Computed values

NiFe4Ti3O12 (P1) was studied in HSE06, where its Heyd–Scuseria–Ernzerhof (HSE06) energy gap E_g equals 1.40 eV.
Within PBEsol, LiAgS (P4_2/ncm) is found to have a net spin moment of 0.00 μB per atom.